* H atom transfer from adsorbed CHNH to the Al-terminated NiAl(100) surface, leaving HCN*: harmonic transition-state theory on rev-vdW-DF2 (remark: this method missed its lab check on barriers) log10 of the forward rate constant in s⁻¹ (200 °C) -6.5, log10 of the forward rate constant in s⁻¹ (300 °C) -3.0, log10 of the forward rate constant in s⁻¹ (400 °C) -0.4, log10 of the backward rate constant in s⁻¹ (300 °C, per site at unit coverages) -1.1
* reaction Ru(EtCp)(dmpd)* → Ru(dmpd)* + (EtCp)* on Ru(10-15) precovered with 1.2 dmpd per nm², 1.69 nm² cell, dmpd: 2,4-dimethylpentadienyl: harmonic transition-state theory on r2SCAN+rVV10//rev-vdW-DF2 (remark: the same calculation in rev-vdW-DF2 missed its lab check on clean surfaces' barriers; the barrier may be far too high, as the path may not begin at the reactant's lowest pose; may be too fast, as any rise to the separated fragments isn't counted) log10 of the forward rate constant in s⁻¹ (200 °C) 5.3, log10 of the forward rate constant in s⁻¹ (300 °C) 6.7, log10 of the forward rate constant in s⁻¹ (400 °C) 7.6, log10 of the reaction probability per collision from the gas (300 °C, if the layer doesn't block it) 0.0
* reaction Ti(CH3CH(CH3)O)4* → Ti(CH3CH(CH3)O)3(CH3C(CH3)O)* + H* on Si-terminated C54-TiSi2(111) precovered with 13.2 H per nm², 1.82 nm² cell: harmonic transition-state theory on rev-vdW-DF2 (remark: this method missed its lab check on clean surfaces' barriers; the surface itself rearranges; the layer has a lower arrangement that the search missed; the layer rearranges into a higher form than its reference, and a lower one may exist; the search may have missed a lower arrangement of the layer; may include a further rebuilding of the surface; may be too fast, as any rise to the separated fragments isn't counted) log10 of the forward rate constant in s⁻¹ (200 °C) -2.8, log10 of the forward rate constant in s⁻¹ (300 °C) 0.1, log10 of the forward rate constant in s⁻¹ (400 °C) 2.1
* reaction CCHCH$_2$CHCCHCHC* + O* → CCHCHCHCCHCHC* + OH* on the Pt(111) surface: harmonic transition-state theory on rev-vdW-DF2 (remark: this method missed its lab check on barriers) log10 of the forward rate constant in s⁻¹ (200 °C, per site at unit coverages) -1.8, log10 of the forward rate constant in s⁻¹ (300 °C, per site at unit coverages) 0.9, log10 of the forward rate constant in s⁻¹ (400 °C, per site at unit coverages) 2.8, log10 of the backward rate constant in s⁻¹ (300 °C, per site at unit coverages) 1.8
* the reaction SiH3Cl* → SiH2Cl* + H* on Si-terminated tetragonal MoSi2(112) precovered with 4.0 N(CH3)2 per nm², 1.24 nm² cell: harmonic transition-state theory on RPBE//rev-vdW-DF2 (remark: the reactant is unbound in this method, so this means little) log10 of the forward rate constant in s⁻¹ (200 °C) -2.4, log10 of the forward rate constant in s⁻¹ (300 °C) 0.0, log10 of the forward rate constant in s⁻¹ (400 °C) 1.6
* reaction Co(iPr-dad)2* → Co(CH3CH(CH3)NCHCNCH(CH3)CH3)(iPr-dad)* + H* on Si-terminated CoSi2(111) precovered with 6.1 Co per nm², 1.49 nm² cell, iPr-dad: 1,4-diisopropyl-1,4-diazabutadiene: harmonic transition-state theory on r2SCAN+rVV10//rev-vdW-DF2 (remark: the same calculation in rev-vdW-DF2 missed its lab check on clean surfaces' barriers; may include the slab's own magnetism; may be too fast, as any rise to the separated fragments isn't counted) log10 of the forward rate constant in s⁻¹ (200 °C) 11.7, log10 of the forward rate constant in s⁻¹ (300 °C) 12.0, log10 of the forward rate constant in s⁻¹ (400 °C) 12.2, log10 of the reaction probability per collision from the gas (300 °C) 0.0
* the reaction AlCpCl2* → AlCl2* + (Cp)* on Al-terminated Ni2Al3(10-11): harmonic transition-state theory on rev-vdW-DF2 (remark: this method missed its lab check on barriers) log10 of the forward rate constant in s⁻¹ (200 °C) 8.5, log10 of the forward rate constant in s⁻¹ (300 °C) 8.9, log10 of the forward rate constant in s⁻¹ (400 °C) 9.2, log10 of the backward rate constant in s⁻¹ (300 °C, per site at unit coverages) 7.3, log10 of the reaction probability per collision from the gas (300 °C) 0.0
* reaction Rh(EtCp)(cod)* + O* → Rh(EtCp)* + cyclo[CH(O)CH2CH2CHCHCH2CH2CH]* on Rh(111) precovered with 7.6 O per nm², 1.57 nm² cell, cod: 1,5-cyclooctadiene: harmonic transition-state theory on r2SCAN+rVV10//rev-vdW-DF2 (remark: the same calculation in rev-vdW-DF2 missed its lab check on clean surfaces' barriers; includes a transfer of charge that depends on the cell, and is probably overstated; the layer has a lower arrangement that the search missed; the barrier may be too high, as the path starts above the reactants' lowest state; the layer rearranges into a higher form than its reference, and a lower one may exist; the search may have missed a lower arrangement of the layer; only an estimate, as no saddle converged; the slab's lower magnetic state isn't used; may be too fast, as any rise to the separated fragments isn't counted) log10 of the forward rate constant in s⁻¹ (200 °C, per site at unit coverages) -13.6, log10 of the forward rate constant in s⁻¹ (300 °C, per site at unit coverages) -9.0, log10 of the forward rate constant in s⁻¹ (400 °C, per site at unit coverages) -5.7